The band of the O-H stretch of weakly hydrogen-bonded OH bonded to B (one mode per cell) at the reacting site before the step B-O-H* + HfCl4 → B-O-HfCl3* + HCl (earlier: BCl3 binds at O-H and loses Cl as HCl, then H2O replaces the grafted group's Cl with OH, releasing HCl (twice)) on OH-terminated α-cristobalite SiO2(101) with 4.9 single Si-OH groups per nm² (1.6 nm² surface cell) was studied in r2SCAN+rVV10 (remark: such values missed their lab check in r2SCAN+rVV10), where its band position (harmonic approximation) equals 3730 cm-1 and its vibrational wavenumber in the harmonic approximation with hydrogen exchanged for deuterium equals 2715 cm-1.